DFT results

α-cristobalite SiO2(101) surface with 4.9 single silanol groups per nm², band of the bend of OH bonded to Si (mixed with the Si-O stretch of OH bonded to Si; motion of the slab's own bonds; one mode per cell) at the reacting site before the step O-H* + SiH2I2 → O-SiH2I* + HI, A_cell = 1.6 nm² | r2SCAN+rVV10 (remark: such values missed their lab check in r2SCAN+rVV10) | harmonic normal-mode frequency: 983 cm^-1
hydroxyl-terminated monoclinic HfO2(-111) with 2.3 terminal and 2.3 bridged OH per nm², band of the antisymmetric C-H stretch of CH3 bonded to C (3 modes per cell) at the reacting site after the step O-H* + GaEt3 → O-GaEt2* + C2H6, A_cell = 1.3 nm² | rev-vdW-DF2 (remark: such values missed their lab check in r2SCAN+rVV10; the product may have lower forms) | harmonic vibrational frequency (intensity-weighted average): 2985 cm^-1